Computed values

K3TlPd3O8 (C2/m) by r²SCAN => computed least direct gap 0.99 eV, computed band gap with spin-orbit coupling 0.60 eV
La2CuGa4Al3 (P-4m2, tetragonal) by r²SCAN => mean Bader charge (La) 1.42 e, mean Bader charge (Cu) -0.40 e, mean Bader charge (Ga) -1.41 e, mean Bader charge (Al) 1.07 e